Calculated properties

Crystal, Space group, Case, Functional, Result
Cd2ZnSeTe2, #44, -, r²SCAN0, calculated widest band gap in the vicinity of the Fermi level 2.617 eV; calculated energy separation between the highest filled and lowest empty states 2.617 eV
Sn4GeS3Te2, R3m, "(010) surface, 8.3 Å film", r2SCAN, calculated band gap Eg 1.0 eV
copper silver sulfide (010), #63, 6.8 Å thin film, PBE, IP 4.9 eV
TaMoN, P4/nmm, "W substituting for Ta, 12.5% W", PBE, density of states within about 0.4 eV of the Fermi energy 0.311 states/eV per atom